| crystal | symmetry | system | theory | remark | result | measured |
|---|---|---|---|---|---|---|
| SnCdSeTe | Pmmm, #47 | at 2 GPa | DFT (PBEsol) | - | volume 25.8 Å³/atom | - |
| Hg3SeTe2 | Cm, #8 | ordered, space group Imm2 | Stillinger-Weber (force field) | - | volume 31.8 Å³/atom | - |
| CaFeC | P4/nmm, #129 | - | DFT-LDA | - | density of states within about 0.2 eV of the Fermi level 0.593 states/eV per atom | - |
| Ti4CoAg8Al3 | P4/mmm, #123 | at 8 GPa | HSEsol | - | net magnetic moment 0.42 μB/atom | - |
| Sc2SbS | R-3m | - | DFT (PBEsol) | - | volume 20.5 Å³/atom | - |
| Cu2SnTe3 | Cmc21, #36 | +2% biaxial (001) strain at constant perpendicular cell length | HSE06 hybrid DFT | doubtful | computed band gap 0.37 eV | - |
| Hf4Ni4TlInSb2 | I-4, #82 | - | r2SCAN meta-GGA | - | volume 18.7 Å³/atom | - |
| KO3I | P21/m | - | TPSS | - | computed band gap 3.10 eV | KO3I (P1): optical gap 4.02 eV (single crystal, 298 K, optical absorption edge) |
| Au7Ni2 | P-31m, #162 | - | HSE06 hybrid DFT | doubtful: the average over energy may be far from the value at the Fermi level itself, and can even change the other way | density of states within about 0.2 eV of the Fermi level 0.380 states/eV per atom | - |
| Pd4Cu3Ga | Pmmm | - | rMS-RPBEl | doubtful: it includes the strain energy of another functional's geometry | energy relative to the I4/mmm order 13.72 meV/atom | - |
| Sc2Pt3Pd3 | Pmmm | - | DFT (PBEsol) | - | reflectance at 589 nm 60.48 %; refractive index at 589 nm 5.485; extinction coefficient at 589 nm 3.669; extinction coefficient at 193 nm 2.006 | - |
| La2AlO2 | I4/mmm, #139 | - | DFT-LDA | - | formation energy -2.43 eV/atom | - |
| KRuO3 | R-3 | +3% biaxial strain in the (0001) plane | r2SCAN meta-GGA | - | volume 15.0 Å³/atom | - |
| BeCaO2 | I-42d, #122 | - | DD-r2SCANH | - | computed smallest direct gap 8.204 eV | - |
| Hg2Be3Se3Te2 | Cm | - | HSE06 hybrid DFT | - | lattice constant a 13.39 Å; lattice constant b 3.996 Å; lattice constant c 9.976 Å; density 6.507 g/cm³; mean distance to the nearest neighbour 2.369 Å; β of the conventional cell 118.4 ° | - |
| NaNbO2 | P-6m2 | - | MACE-MPA-0 (machine-learned potential) | - | formation energy -2.17 eV/atom | - |